Simulation summary

1. RuSeTe [P21/c], P substituting for Te, 1 in 8: BLYP (remark: doubtful: it includes the strain energy of another functional's geometry) substitution energy 0.24 eV
2. monoclinic AlGaN4Sc2 [Pm, no. 6], Zn-for-Ga substitution (Zn_Ga), 1 in 4: r2SCAN net spin moment of the cell 1 μB, largest spin moment on one atom 0.412 μB
3. orthorhombic Br2Yb(110) surface [Pbcn, no. 60], 10.1 Å film: PBEsol theoretical band gap 0.71 eV
4. hexagonal BaMg3(10-11) surface [P63/mmc, no. 194], 8.2 Å film: LDA work function 3.07 eV
5. BaCuBi [I41md]: MACE-MPA-0 (machine-learned potential) (remark: without LO-TO splitting) highest zone-center phonon 124 cm⁻¹
6. cubic CoCs3H6(110) surface [Fm-3m, no. 225], 9.3 Å film: HSE06 theoretical band gap 2.62 eV
7. rhombohedral Au3Pt2(10-11) surface [R-3m, no. 166], 4.9 Å film: HSE06 theoretical band gap 0.00 eV
8. rhombohedral AuBa3 [R-3m, no. 166]: r2SCAN density of states within about 0.2 eV of the Fermi level 1.021 states/eV per atom, mean Fermi velocity 2.761 10⁵ m/s
9. monoclinic CoFe5 [P2/m, no. 10]: HSE12s (remark: doubtful: the cell isn't fully relaxed) theoretical band gap 0.00 eV
10. alpha-O2Pb(010) surface, 5.9 Å film: r2SCAN mean distance to the nearest neighbour 2.104 Å, distance between the film's outermost nuclei 4.904 Å, shortest distance between two atoms 2.093 Å
11. monoclinic Cd3Hg4MgTe8 [Pm, no. 6], neutral Te-site vacancy (V_Te) (site 6 of 8), 32-atom cell: mBEEF theoretical widest gap near the Fermi level 0.710 eV, theoretical gap between filled and empty levels 0.710 eV
12. tetragonal Ni4Si(110) surface [I4/m, no. 87], 15.3 Å film: PET-OMAD-S (machine-learned potential) surface energy 2.65 J/m²
13. Ti3CN2 [Cmcm], (001) surface, 8.5 Å film: LDA work function 3.61 eV
14. trigonal HfSe2Te2Zr [P3m1, no. 156], Nb-for-Zr substitution (Nb_Zr) (site 1 of 2), 1 in 6: r2SCAN+D3(BJ)-ATM+SOC density of states within about 0.4 eV of the Fermi level 0.311 states/eV per atom
15. triclinic B2BiKO6 [P-1, no. 2]: HSE06 theoretical band gap 3.30 eV
16. MnFe2PtCo2 [P2/m]: LDA density of states within about 0.4 eV of the Fermi level 1.040 states/eV per atom, spin polarisation near the Fermi level -60.98 %, largest spin moment on one atom 3.267 μB
17. triclinic F6GaPd [P-1, no. 2]: PET-MAD-S 1.6 (machine-learned potential) shear modulus (Hill average) 32.69 GPa, Young's modulus (Hill average) 77.98 GPa, Poisson's ratio (Hill average) 0.193, longitudinal speed of sound in a polycrystal 4.156 km/s, transverse speed of sound in a polycrystal 2.564 km/s, elastic Debye temperature 366.7 K
18. cubic Ca2H6LiTc [Fm-3m, no. 225]: HSE06 theoretical widest gap near the Fermi level 3.358 eV, theoretical gap between filled and empty levels 3.358 eV
19. tetragonal PScSe [P4/nmm, no. 129], As-for-P substitution (As_P), 25% As: HSE06 theoretical gap between filled and empty levels 0.074 eV
20. rhombohedral La2MgMnO6(11-20) surface [R-3, no. 148], 5.5 Å film: HSE06 electron affinity 3.92 eV
21. monoclinic CdSeTeZn(010) surface [Cc, no. 9], 4.3 Å film: HSE06 electron affinity 3.14 eV
22. hexagonal HgI2Mg [P63/mmc, no. 194], neutral I-site vacancy (V_I), 32-atom cell, from the pure elements: r2SCAN formation energy 3.54 eV
23. FeGa5 [I4/mcm], Pt substituting for Fe, 1 in 8: PET-OMat-S (machine-learned potential) substitution energy -1.43 eV
24. Heusler AlCu2Ti, Ca-for-Ti substitution (Ca_Ti), 1 in 8: r2SCAN+SOC density of states within about 0.4 eV of the Fermi level 0.347 states/eV per atom